Calculated properties

r2SCAN+rVV10 gives the reaction SiHCl(g) + H* → SiH2Cl* (insertion in a surface bond) at a surface Si atom on H-covered 4H-SiC(0001) (0.98 nm² cell) (remark: not checked against measurements) a forward reaction barrier from the adsorbed state of 0.19 eV, an energy of the transition state above the separated reactants of -0.28 eV and an activation energy of the reverse reaction of 1.77 eV. detailed balance with unit sticking on optB88-vdW//rev-vdW-DF2 predicts that CH₂NH adsorbed on Si-terminated t-MoSi₂(112) (remark: the same calculation in rev-vdW-DF2 missed its lab check on binding energies) has a log10 of the desorption rate constant in s⁻¹ at 200 °C of -0.4, a log10 of the desorption rate constant in s⁻¹ at 300 °C of 2.7 and a log10 of the desorption rate constant in s⁻¹ at 400 °C of 4.8.